Ca3Si2P4 in P21/c (at 300 K) was studied in r2SCAN, where its percentage ratio of third-order to harmonic forces under classical thermal sampling equals 18, its four-phonon percentage of the total scattering rate of heat-carrying phonons equals 4 and its tunnelling contribution as a percentage of thermal conductivity equals 7.